- La2RhAu3Al4 (P-4m2, #115): r2SCAN reflectance (450 nm) 51 %, reflectance (550 nm) 50 %, reflectance (633 nm) 54 %, reflectance (650 nm) 56 %
- Ni9SnSi2 (P4/mmm, #123): r2SCAN reflectance (450 nm) 58 %, reflectance (550 nm) 68 %, reflectance (633 nm) 70 %, reflectance (650 nm) 70 %
- Hg5Te4S (R3m, #160): r²SCAN+rVV10 reflectance (450 nm) 32 %, reflectance (550 nm) 38 %, reflectance (633 nm) 39 %, reflectance (650 nm) 38 %
- Mg2AgAl (Pmmm): r2SCAN reflectance (450 nm) 83 %, reflectance (550 nm) 87 %, reflectance (633 nm) 85 %, reflectance (650 nm) 84 %
- Sc4IrGa3 (Pmm2, #25): r2SCAN reflectance (450 nm) 42 %, reflectance (550 nm) 49 %, reflectance (633 nm) 56 %, reflectance (650 nm) 57 %
- SrYS2 (P4/mmm, #123): r2SCAN reflectance (450 nm) 4 %, reflectance (550 nm) 11 %, reflectance (633 nm) 41 %, reflectance (650 nm) 46 %
- Ba2AuZnN (P21/m, #11): r²SCAN+rVV10 reflectance (450 nm) 33 %, reflectance (550 nm) 31 %, reflectance (633 nm) 25 %, reflectance (650 nm) 25 %
- VMo2Cr (Fm-3m, #225): r2SCAN reflectance (450 nm) 59 %, reflectance (550 nm) 63 %, reflectance (633 nm) 60 %, reflectance (650 nm) 60 %
- Ca3Au8Sb (R3m): r2SCAN reflectance (450 nm) 54 %, reflectance (550 nm) 55 %, reflectance (633 nm) 61 %, reflectance (650 nm) 62 %
- Hf4ZnC2P (P-6m2, #187): r2SCAN reflectance (450 nm) 39 %, reflectance (550 nm) 37 %, reflectance (633 nm) 29 %, reflectance (650 nm) 28 %
- Ba2GeSi2 (C2/m, #12): r2SCAN reflectance (450 nm) 41 %, reflectance (550 nm) 38 %, reflectance (633 nm) 43 %, reflectance (650 nm) 43 %
- SrPtAuBi2 (P21/m): r²SCAN+rVV10 reflectance (450 nm) 47 %, reflectance (550 nm) 46 %, reflectance (633 nm) 51 %, reflectance (650 nm) 52 %
- Ti5Os4Be (P4/mmm, #123): r2SCAN reflectance (450 nm) 61 %, reflectance (550 nm) 57 %, reflectance (633 nm) 56 %, reflectance (650 nm) 56 %
- Ca3Ag4Zn2 (C2/m, #12): r2SCAN reflectance (450 nm) 74 %, reflectance (550 nm) 75 %, reflectance (633 nm) 70 %, reflectance (650 nm) 70 %
- TbCuAl (P-62m, #189): r2SCAN reflectance (450 nm) 53 %, reflectance (550 nm) 53 %, reflectance (633 nm) 53 %, reflectance (650 nm) 54 %
- ScRuIn5 (P4/mmm, #123): r2SCAN reflectance (450 nm) 56 %, reflectance (550 nm) 52 %, reflectance (633 nm) 52 %, reflectance (650 nm) 52 %
- Ag6Al (C2/m, #12): r2SCAN reflectance (450 nm) 61 %, reflectance (550 nm) 87 %, reflectance (633 nm) 91 %, reflectance (650 nm) 92 %
- MgZrMo (P4/nmm, #129): r2SCAN reflectance (450 nm) 59 %, reflectance (550 nm) 58 %, reflectance (633 nm) 55 %, reflectance (650 nm) 55 %
- SrZn2Al2 (I4/mmm, #139): r2SCAN reflectance (450 nm) 58 %, reflectance (550 nm) 58 %, reflectance (633 nm) 54 %, reflectance (650 nm) 53 %
- TiPtZn (P63/mmc, #194): r2SCAN reflectance (450 nm) 55 %, reflectance (550 nm) 63 %, reflectance (633 nm) 62 %, reflectance (650 nm) 61 %
- La3Ir4Al7 (C2/m, #12): r2SCAN reflectance (450 nm) 51 %, reflectance (550 nm) 57 %, reflectance (633 nm) 58 %, reflectance (650 nm) 58 %
- TiZn13 (C2/m, #12): r2SCAN reflectance (450 nm) 67 %, reflectance (550 nm) 65 %, reflectance (633 nm) 65 %, reflectance (650 nm) 66 %
- Pt8Cu2Au (C2/m, #12): r2SCAN reflectance (450 nm) 68 %, reflectance (550 nm) 72 %, reflectance (633 nm) 74 %, reflectance (650 nm) 75 %
- RuNb4S8 (P63/mmc, #194): r2SCAN reflectance (450 nm) 38 %, reflectance (550 nm) 38 %, reflectance (633 nm) 32 %, reflectance (650 nm) 32 %